First-principles data

According to LAK on r²SCAN geometries, an O atom (neighbours Ga at 1.83 Å (which has 4 O), Zn at 1.91 Å (3 O), Zn at 1.91 Å (4 O); 2.93 Å from the defect) at an O vacancy holding two H (charge +1; as two H on metals; the missing O was bonded to 1 Ga and 2 Zn; nearest metals Zn at 1.8 Å, Ga at 2.2 Å, Zn at 2.5 Å, Zn at 3.3 Å and Ga at 3.7 Å) in amorphous InGaZnO₄ with a low mass density of 5.53 g cm⁻³ (remark: a learned potential made the glass; the structure isn't a minimum in HSE06; this form is never the stable one in HSE06) has a s-orbital spin population in the atom's PAW sphere of 0.002 electrons and a spin-up minus spin-down p occupancy of the atom's PAW sphere of 0.069 electrons. According to LAK on r²SCAN geometries, an O atom (neighbours In at 2.04 Å (which has 4 O), In at 2.15 Å (6 O), In at 2.20 Å (5 O), In at 2.24 Å (6 O); 2.71 Å from the defect) at an O vacancy (charge +1; the missing O was bonded to 3 In and 1 Ga; nearest metals In at 1.9 Å, Ga at 2.2 Å, In at 2.7 Å, In at 3.4 Å and In at 3.6 Å) in amorphous In-Ga-Zn oxide (In:Ga:Zn = 2:1:1) (remark: a learned potential made the glass; this form is never the stable one in HSE06) has a s-orbital spin population in the atom's PAW sphere of 0.007 electrons and a spin-up minus spin-down p occupancy of the atom's PAW sphere of 0.053 electrons. At the r2SCAN level, a Ga atom (neighbours O at 1.83, 1.94, 2.04 and 2.10 Å; nearest metal Ga at 2.71 Å; 1.73 Å from the defect) with the most spin in its sphere at an O vacancy (charge +1; the missing O was bonded to 1 In and 2 Ga; nearest metals Ga at 1.7 Å, Ga at 1.7 Å, In at 2.6 Å, In at 3.6 Å and In at 3.9 Å) in amorphous In-Ga oxide (In:Ga = 1:1) (remark: a learned potential made the glass; this form is never the stable one in HSE06) shows a s-orbital spin population in the atom's PAW sphere of 0.070 electrons, a spin-up minus spin-down p occupancy of the atom's PAW sphere of 0.084 electrons and a d contribution to the atomic spin moment inside the PAW sphere of 0.009 electrons. According to HSE06 on r²SCAN geometries, an In atom (neighbours O at 2.06, 2.06, 2.20, 2.23 and 2.28 Å; nearest metal Zn at 2.98 Å; 7.25 Å from the defect) at an O vacancy holding one H (charge 0; as H on metal; the missing O was bonded to 2 In and 2 Zn; nearest metals Zn at 1.9 Å, In at 2.1 Å, In at 2.3 Å, Zn at 2.4 Å and Ga at 2.7 Å) in amorphous oxide with a metal composition of In:Ga:Zn = 2:1:2 (remark: a learned potential made the glass; it may ionize in a larger cell; this form is never the stable one in HSE06) has a s-orbital spin population in the atom's PAW sphere of 0.003 electrons, a spin-up minus spin-down p occupancy of the atom's PAW sphere of 0.001 electrons and a d contribution to the atomic spin moment inside the PAW sphere of 0.000 electrons. According to HSE06 on r²SCAN geometries, a Ga atom (neighbours O at 1.86, 1.87, 2.00 and 2.09 Å; nearest metal Ga at 3.01 Å; 1.81 Å from the defect) with the most spin in its sphere at an O vacancy (charge +1; the missing O was bonded to 3 Ga; nearest metals Ga at 1.8 Å, Ga at 2.0 Å, Ga at 2.2 Å, Ga at 3.1 Å and Zn at 3.1 Å) in amorphous oxide with a metal composition of In:Ga:Zn = 1:4:1 (remark: a learned potential made the glass; it may ionize in a larger cell; this form is never the stable one in HSE06) has a s-orbital spin population in the atom's PAW sphere of 0.123 electrons, a spin-up minus spin-down p occupancy of the atom's PAW sphere of 0.081 electrons and a d contribution to the atomic spin moment inside the PAW sphere of 0.006 electrons. At the r2SCAN level, a Zn atom (neighbours O at 1.89, 1.90 and 2.00 Å; nearest metal Zn at 2.65 Å; 1.94 Å from the defect) at an O vacancy (charge +1; the missing O was bonded to 4 Zn; nearest metals Zn at 1.8 Å, Zn at 1.9 Å, Zn at 2.0 Å, Zn at 2.4 Å and Zn at 3.1 Å) in amorphous Ga-Zn-O with Ga:Zn = 1:5 (remark: a learned potential made the glass; this form is never the stable one in HSE06) shows a s-orbital spin population in the atom's PAW sphere of 0.041 electrons, a spin-up minus spin-down p occupancy of the atom's PAW sphere of 0.055 electrons and a d contribution to the atomic spin moment inside the PAW sphere of 0.016 electrons. According to HSE06 on r²SCAN geometries, an O atom (neighbours Zn at 1.95 Å (which has 4 O), Ga at 1.97 Å (6 O), Zn at 2.03 Å (4 O), In at 2.24 Å (6 O); 2.54 Å from the defect) at interstitial H (charge 0; as H on metal; nearest metals Zn at 2.0 Å, Zn at 2.1 Å, Ga at 2.8 Å, Zn at 2.9 Å and Ga at 3.0 Å) in amorphous oxide with a metal composition of In:Ga:Zn = 2:2:1 (remark: a learned potential made the glass; this form is never the stable one in HSE06) has a s-orbital spin population in the atom's PAW sphere of 0.004 electrons and a spin-up minus spin-down p occupancy of the atom's PAW sphere of 0.050 electrons. According to LAK on r²SCAN geometries, an In atom (neighbours O at 2.03, 2.06, 2.10 and 2.13 Å; nearest metal Zn at 3.08 Å; 2.5 Å from the defect) at an O vacancy (charge +1; the missing O was bonded to 1 In, 1 Ga and 2 Zn; nearest metals Ga at 1.8 Å, Zn at 2.0 Å, In at 2.5 Å, Zn at 2.6 Å and Ga at 3.2 Å) in amorphous In-Ga-Zn oxide (In:Ga:Zn = 1:1:4) (remark: a learned potential made the glass; this form is never the stable one in HSE06) has a s-orbital spin population in the atom's PAW sphere of 0.001 electrons, a spin-up minus spin-down p occupancy of the atom's PAW sphere of 0.001 electrons and a d contribution to the atomic spin moment inside the PAW sphere of 0.002 electrons. According to LAK on r²SCAN geometries, a Ga atom (neighbours O at 1.85, 1.85 and 1.89 Å; nearest metal Ga at 2.82 Å; 1.41 Å from the defect) with the most spin in its sphere at an O vacancy holding one H (charge 0; as H on metal; the missing O was bonded to 3 Ga; nearest metals Ga at 1.4 Å, Ga at 1.8 Å, Ga at 2.6 Å, Ga at 3.4 Å and Ga at 3.5 Å) in Ga₂O₃ with an amorphous structure (remark: a learned potential made the glass; this form is never the stable one in HSE06) has a s-orbital spin population in the atom's PAW sphere of 0.113 electrons, a spin-up minus spin-down p occupancy of the atom's PAW sphere of 0.107 electrons and a d contribution to the atomic spin moment inside the PAW sphere of 0.007 electrons. At the HSE06 on r²SCAN geometries level, an O atom (neighbours Ga at 1.81 Å (which has 3 O), Ga at 1.86 Å (5 O), Zn at 2.00 Å (4 O); 3.15 Å from the defect) at an O vacancy (charge +1; the missing O was bonded to 2 Ga and 1 Zn; nearest metals Ga at 1.6 Å, Ga at 1.8 Å, Zn at 2.5 Å, Ga at 3.4 Å and Zn at 3.5 Å) in amorphous In-Ga-Zn oxide (In:Ga:Zn = 1:3:6) (remark: a learned potential made the glass; this form is never the stable one in HSE06) shows a s-orbital spin population in the atom's PAW sphere of 0.002 electrons and a spin-up minus spin-down p occupancy of the atom's PAW sphere of 0.061 electrons. According to r2SCAN, an In atom (neighbours O at 2.09, 2.15, 2.15, 2.16 and 2.24 Å; nearest metal Zn at 2.99 Å; 5.34 Å from the defect) at an O vacancy (charge +1; the missing O was bonded to 3 In and 1 Zn; nearest metals Zn at 1.8 Å, In at 2.3 Å, In at 2.5 Å, In at 2.8 Å and In at 2.9 Å) in amorphous oxide with a metal composition of In:Ga:Zn = 5:1:6 (remark: a learned potential made the glass; it may ionize in a larger cell; this form is never the stable one in HSE06) has a s-orbital spin population in the atom's PAW sphere of 0.004 electrons, a spin-up minus spin-down p occupancy of the atom's PAW sphere of 0.002 electrons and a d contribution to the atomic spin moment inside the PAW sphere of 0.001 electrons. According to LAK on r²SCAN geometries, an O atom (neighbours Ga at 1.82 Å (which has 3 O), Ga at 1.91 Å (5 O), Zn at 1.97 Å (5 O); 2.67 Å from the defect) at an O vacancy holding one H (charge 0; as H on metal; the missing O was bonded to 2 Ga and 1 Zn; nearest metals Ga at 1.7 Å, Ga at 1.8 Å, Zn at 2.4 Å, Ga at 2.9 Å and Ga at 3.1 Å) in amorphous Ga-Zn-O with Ga:Zn = 5:1 (remark: a learned potential made the glass; this form is never the stable one in HSE06) has a s-orbital spin population in the atom's PAW sphere of 0.003 electrons and a spin-up minus spin-down p occupancy of the atom's PAW sphere of 0.063 electrons. According to LAK on r²SCAN geometries, an H atom (neighbours Zn at 2.20 Å (which has 4 O), In at 2.25 Å (5 O); nearest O at 1.83 and 2.63 Å; H at 0.787 Å) at an O vacancy holding two H (charge +1; as H2; the missing O was bonded to 2 In and 2 Zn; nearest metals In at 2.1 Å, Zn at 2.3 Å, In at 2.6 Å, Zn at 3.0 Å and Ga at 3.4 Å) in amorphous oxide with a metal composition of In:Ga:Zn = 1:1:2 (remark: a learned potential made the glass; it may ionize in a larger cell; this form is never the stable one in HSE06) has a s-orbital spin population in the atom's PAW sphere of 0.037 electrons. At the HSE06 on r²SCAN geometries level, an In atom (neighbours O at 2.08, 2.14, 2.26 and 2.32 Å; H at 2.01 Å; nearest metal Ga at 2.96 Å; 2.01 Å from the defect) at an O vacancy holding one H (charge 0; as H on metal; the missing O was bonded to 1 In, 1 Ga and 1 Zn; nearest metals Ga at 1.8 Å, In at 2.1 Å, Zn at 2.5 Å, Ga at 2.9 Å and Zn at 3.1 Å) in amorphous oxide with a metal composition of In:Ga:Zn = 1:2:1 (remark: a learned potential made the glass; it may ionize in a larger cell; this form is never the stable one in HSE06) shows a s-orbital spin population in the atom's PAW sphere of 0.083 electrons, a spin-up minus spin-down p occupancy of the atom's PAW sphere of 0.039 electrons and a d contribution to the atomic spin moment inside the PAW sphere of 0.010 electrons. At the LAK on r²SCAN geometries level, an O atom (neighbours Ga at 1.84 Å (which has 4 O), Ga at 1.89 Å (3 O), Ga at 2.13 Å (4 O); 2.36 Å from the defect) at an O vacancy holding one H (charge 0; as H on metal; the missing O was bonded to 3 Ga; nearest metals Ga at 1.6 Å, Ga at 1.9 Å, Ga at 2.3 Å, Ga at 3.4 Å and Ga at 3.6 Å) in amorphous In-Ga oxide (In:Ga = 1:5) (remark: a learned potential made the glass; this form is never the stable one in HSE06) shows a s-orbital spin population in the atom's PAW sphere of 0.005 electrons and a spin-up minus spin-down p occupancy of the atom's PAW sphere of 0.061 electrons. According to LAK on r²SCAN geometries, an O atom (neighbours Zn at 1.95 Å (which has 4 O), Zn at 1.96 Å (3 O), Zn at 1.97 Å (4 O), Zn at 2.00 Å (4 O); 3.31 Å from the defect) at an O vacancy (charge +1; the missing O was bonded to 4 Zn; nearest metals Zn at 1.7 Å, Zn at 2.1 Å, Zn at 2.1 Å, Zn at 2.6 Å and Zn at 3.2 Å) in amorphous Ga-Zn-O with Ga:Zn = 1:2 (remark: a learned potential made the glass; this form is never the stable one in HSE06) has a s-orbital spin population in the atom's PAW sphere of 0.005 electrons and a spin-up minus spin-down p occupancy of the atom's PAW sphere of 0.037 electrons.